HSEsol run on Mg8Sn8BiSb15 (C2) finished: theoretical band-gap energy = 0.96 eV